Calculated properties

[rev-vdW-DF2] dissociation of adsorbed cyclo[CH(SiCl₂)CHCHCHCH] into cyclo[CH(SiCl)CHCHCHCH]* and Cl* on Ni/Si-terminated NiSi(111): d(Si–Cl) at the transition state for the bond being cleaved = 3.17 angstrom, imaginary frequency of the transition state (magnitude, rigid slab) = 39 1/cm, total net Bader charge of the adsorbed species in the TS geometry = -1.47 e, zero-point vibrational energy correction to the forward reaction barrier = 0.00 eV